Calculated properties

Crystal; Symmetry; Case; Theory; Remark; Computed band gap [eV]; experiment
NaLiCa2SbP; Pm, No. 6; -; HSEsol; -; 1.71; -
In2SSe2; Cc, No. 9; -; DSH; -; 2.42; -
CsCl-type RhIn; Pm-3m, No. 221; -1% biaxial strain in the (001) plane; r2SCAN; -; 0.00; -
Sn3Ge3Se2Te4; Cm, No. 8; -; r²SCAN+rVV10; doubtful: the cell's symmetry or starting geometry may have kept it from a lower structure; 0.40; -
Na2AlGaS4; I-42m; -; HSE06; -; 4.04; -
KGdTe2; R-3m, No. 166; -; PBEsol; -; 0.71; -
In2AlGaSe4; I-42m, No. 121; -; r²SCAN+SOC; -; 0.00; -
Cu2GeS2Te; Cm; -; r2SCAN; doubtful; 0.47; -
HgF; I4/mmm, No. 139; at 8 GPa; HSE06+D3; doubtful: two programs disagree under rVV10; 1.23; -
gamma-Si3N4; Fd-3m, No. 227; +1.5% uniaxial strain along [111]; r2SCAN; -; 3.85; unstrained Si3N4 (γ, spinel, Fd-3m): band gap 5.05 eV (direct)
Sn2SeS3; R-3m, No. 166; +2.4% biaxial strain in the (0001) plane; DD-r²SCANH; -; 1.82; -
ScCoIr2B2; Cccm, No. 66; +2% biaxial strain in the (010) plane, other dimensions held; BLYP; -; 0.00; -